Calculated properties

compound & symmetry & system & theory & average volume per atom [Å³ per atom] \\
\hline
CdHgZn$_2$S$_2$Se$_2$ & P3m1 & 1/1 superlattice & Stillinger-Weber (force field) & 23.9 \\